At the BEEF-vdW on rev-vdW-DF2 geometries level, an ordered monolayer of the thiol C11H24S (R-SH → RS* + ½ H2, R = undecyl) on (0001) face of bare cobalt (3.81 molecules per nm², 1 per cell) (remark: not checked against measurements) shows a reaction energy per molecule relative to the uncoated surface and gas-phase molecules (negative = favorable) of -1.89 eV and a Φ_bare of 5.14 eV.
At the optB88-vdW on rev-vdW-DF2 geometries level, an ordered monolayer of the alkyne C6H10 (R-C≡CH → RCC* + ½ H2, R = butyl) on bare Cu(100) (3.94 molecules per nm², 1 per cell) (remark: not checked against measurements) shows a reaction energy per molecule relative to the uncoated surface and gas-phase molecules (negative = favorable) of -1.36 eV.
At the optB88-vdW on rev-vdW-DF2 geometries level, an ordered monolayer of the phosphonic acid C6H7O3P (R-PO(OH)2 → RPO3H* + ½ H2, R = phenyl) on bare TiN(100) (4.48 molecules per nm², 2 per cell) (remark: not checked against measurements) shows a reaction energy per molecule relative to the uncoated surface and gas-phase molecules (negative = favorable) of -3.60 eV.
At the r2SCAN+rVV10 on rev-vdW-DF2 geometries level, an ordered monolayer of the carboxylic acid C3H6O2 (R-COOH → RCOO* + H*, R = ethyl, H* on a surface anion) on bare m-HfO₂(1̄11) surface (2.29 molecules per nm², 1 per cell) (remark: not checked against measurements) shows a reaction energy per molecule relative to the uncoated surface and gas-phase molecules (negative = favorable) of -2.96 eV.
According to rev-vdW-DF2, an ordered monolayer of the phosphonic acid C12H24F3O3P (R-PO(OH)2 → RPO3H* + ½ H2, R = 12,12,12-trifluorododecyl) on (0001) face of bare ruthenium (3.17 molecules per nm², 1 per cell) (remark: not checked against measurements) has a reaction energy per molecule relative to the uncoated surface and gas-phase molecules (negative = favorable) of -2.94 eV, a ΔE_rxn per unit area (vs uncoated surface + gas, negative if exothermic) of -9.3 eV/nm² and a Φ_bare of 5.34 eV.
According to rev-vdW-DF2, an ordered monolayer of the carboxylic acid C7H6O2 (R-COOH → RCOO* + H*, R = phenyl, H* on a surface anion) on TiO₂(101) (anatase, clean surface) (3.45 molecules per nm², 2 per cell) (remark: not checked against measurements) has a reaction energy per molecule relative to the uncoated surface and gas-phase molecules (negative = favorable) of -1.55 eV and a ΔE_rxn per unit area (vs uncoated surface + gas, negative if exothermic) of -5.4 eV/nm².
At the BEEF-vdW on rev-vdW-DF2 geometries level, an ordered monolayer of the carboxylic acid C9H18O2 (R-COOH → RCOO* + ½ H2, R = octyl) on (110) face of bare tungsten (4.72 molecules per nm², 1 per cell) (remark: not checked against measurements) shows a reaction energy per molecule relative to the uncoated surface and gas-phase molecules (negative = favorable) of -2.42 eV and a Φ_bare of 5.07 eV.
According to BEEF-vdW on rev-vdW-DF2 geometries, an ordered monolayer of the sulfonic acid C18H38O3S (R-SO3H → RSO3* + H*, R = octadecyl, H* on a surface anion) on bare m-ZrO₂(1̄11) surface (4.51 molecules per nm², 2 per cell) (remark: not checked against measurements) has a reaction energy per molecule relative to the uncoated surface and gas-phase molecules (negative = favorable) of -2.65 eV.
According to optB88-vdW on rev-vdW-DF2 geometries, an ordered monolayer of the thiol C6H5F9S (R-SH → RS* + H*, R = 1H,1H,2H,2H-perfluorohexyl, H* on a surface anion) on adsorbate-free Cu₂O(111) (3.23 molecules per nm², 1 per cell) (remark: not checked against measurements; a non-stoichiometric surface may be more stable; includes a rearrangement of the surface) has a reaction energy per molecule relative to the uncoated surface and gas-phase molecules (negative = favorable) of -2.47 eV.
At the r2SCAN+rVV10 on rev-vdW-DF2 geometries level, an ordered monolayer of the phosphonic acid C4H11O3P (R-PO(OH)2 → RPO3H* + ½ H2, R = butyl) on (110) face of bare molybdenum (3.58 molecules per nm², 1 per cell) (remark: not checked against measurements) shows a reaction energy per molecule relative to the uncoated surface and gas-phase molecules (negative = favorable) of -3.15 eV and a Φ_bare of 4.76 eV.
According to r2SCAN+rVV10 on rev-vdW-DF2 geometries, an ordered monolayer of the alkene C20H40 (Ge-H* + R-CH=CH2 → Ge-CH2CH2R*, R = octadecyl) on Ge(100)-(2×1), with one H on each dimer atom (3.13 molecules per nm², 1 per cell) (remark: not checked against measurements) has a reaction energy per molecule relative to the uncoated surface and gas-phase molecules (negative = favorable) of -3.00 eV.
According to optB88-vdW on rev-vdW-DF2 geometries, an ordered monolayer of the thiol C11H24OS (R-SH → RS* + H*, R = 11-hydroxyundecyl, H* on a surface anion) on bare m-WO₃(001) surface (3.69 molecules per nm², 2 per cell) (remark: not checked against measurements; protons moved, so the layer isn't quite the equation's product) has a reaction energy per molecule relative to the uncoated surface and gas-phase molecules (negative = favorable) of -2.39 eV.
According to rev-vdW-DF2, an ordered monolayer of the alkene C14H25F3 (Si-H* + R-CH=CH2 → Si-CH2CH2R*, R = 12,12,12-trifluorododecyl) on H-terminated Si(100)-(2×1) (one H per dimer atom) (3.38 molecules per nm², 2 per cell) (remark: not checked against measurements) has a reaction energy per molecule relative to the uncoated surface and gas-phase molecules (negative = favorable) of -2.38 eV and a ΔE_rxn per unit area (vs uncoated surface + gas, negative if exothermic) of -8.1 eV/nm².
At the r2SCAN+rVV10 on rev-vdW-DF2 geometries level, an ordered monolayer of the phosphonic acid C10H6F17O3P (R-PO(OH)2 → RPO3H* + ½ H2, R = 1H,1H,2H,2H-perfluorodecyl) on (111) face of bare gold (2.75 molecules per nm², 1 per cell) (remark: not checked against measurements; without the herringbone reconstruction) shows a reaction energy per molecule relative to the uncoated surface and gas-phase molecules (negative = favorable) of -1.34 eV and a Φ_bare of 5.28 eV.
At the rev-vdW-DF2 level, an ordered monolayer of the phosphonic acid C6H6F9O3P (R-PO(OH)2 → RPO3H* + H*, R = 1H,1H,2H,2H-perfluorohexyl, H* on a surface anion) on Al₂O₃(0001) (α phase, clean surface) (2.56 molecules per nm², 1 per cell) (remark: not checked against measurements; protons moved, so the layer isn't quite the equation's product; includes a rearrangement of the surface) shows a reaction energy per molecule relative to the uncoated surface and gas-phase molecules (negative = favorable) of -4.66 eV and a ΔE_rxn per unit area (vs uncoated surface + gas, negative if exothermic) of -11.9 eV/nm².
According to r2SCAN+rVV10 on rev-vdW-DF2 geometries, an ordered monolayer of the silanetriol C12H12O3Si (O-H* + R-Si(OH)3 → O-Si(OH)2R* + H2O, R = biphenyl-4-yl) on (0001)-oriented β-Si₃N₄ functionalized with OH (6.0 nm⁻²) and NH (6.0 nm⁻²) (2 molecules per nm², 1 per cell) (remark: not checked against measurements; the silanes aren't cross-linked) has a reaction energy per molecule relative to the uncoated surface and gas-phase molecules (negative = favorable) of -1.31 eV.